Sc2Au2SnGe in P-4m2, tetragonal by HSE12 (remark: doubtful: it includes the strain energy of another functional's geometry) => mixing energy relative to ScAuSn and ScAuGe in the F-43m structure 15.96 meV per atom